Calculated properties

formula  space group  case  theory  remark  result
amorphous HfO2 with 6.7 OH per nm²  -  surface Hf atom (bonded to 6 O, and to Cl of the adsorbate; 3.1 Å below the adsorbate-free surface's top heavy atom) beside the adsorbed product of the step O-H* + HfCl4 → O-HfCl3* + HCl, coverage 0.84 per nm²  r2SCAN on r2SCAN+rVV10 geometries  one small patch, and a learned potential made the glass; the product may have lower forms  Bader charge on Hf in the ground state 2.65 e; QTAIM charge of Hf in the presence of the core hole, including the hole's charge 2.79 e
polar orthorhombic (Pca21) Hf0.5Zr0.5O2 with Al on 12.5% of the cation sites and Nb on 12.5% of the cation sites  -  stress-free, one quasi-random Hf12Zr12Al4Nb4O64 cell  LDA  not checked against measurements; uncertain, as one strain is very soft  B_H 185 GPa; Hill-averaged shear modulus 92 GPa
native copper oxide modeled as Cu2O(100) with 5.6 bridging OH nm⁻²  -  reaction O-H* + MoCl5 → O-MoCl4* + HCl at a full inhibitor layer of ethanol (bound by EtOH + OH* → C2H5O* + H2O; 5.6 per nm²), less one molecule per cell,, lateral cell area 1.43 nm², under 10 Pa of gas  transition-state theory on r2SCAN+rVV10  not checked against measurements; an unconfirmed saddle; with estimated vibrations  log10 of the pre-exponential factor for the reaction from the adsorbed state in s⁻¹ at 400 °C 13.2; common logarithm of the forward reaction rate coefficient (per second, from the adsorbed state) at 400 °C 6.3
Mo  Im-3m  foreign W atom on the (110) crystal face, W adatom at the step of unreconstructed vicinal (5 4 -1), 11.5 Å wide terraces, one W every 8.1 Å along the [1-11] step direction  r2SCAN+rVV10 on rescaled PBEsol geometries  -  W site moment, m(W) 0.0 μ_B
the gas-phase reaction SiH2(PMe3) → SiH2 + PMe3  -  -  CCSD(T)//PBE0-D3(BJ)  not checked against measurements  BDE_298 155.7 kJ/mol
the gas-phase dissociative ionization e⁻ + ZnF(acac) → ZnF⁺ + acac + 2 e⁻  -  acac: acetylacetonato  r2SCAN-D4//ωB97X-D3(BJ)  not checked against measurements  0 K thermochemical threshold energy 13.66 eV
CH3NCH adsorbed on Ir(111)  -  -  r2SCAN+rVV10//rev-vdW-DF2  the same calculation in rev-vdW-DF2 missed its lab check  formation energy relative to CH4(g), NH3(g) and H2(g) 1.53 eV
wurtzite GaN with Ca on 8.33% of the cation sites and Hf on 8.33% of the cation sites  -  (0001) film at 0% biaxial strain, one quasi-random Ga40Ca4Hf4N48 cell  LDA  the same calculation in r2SCAN+rVV10 missed its lab check  high-frequency dielectric constant perpendicular to the c axis 6.00; high-frequency relative permittivity ε_∞ along c 6.20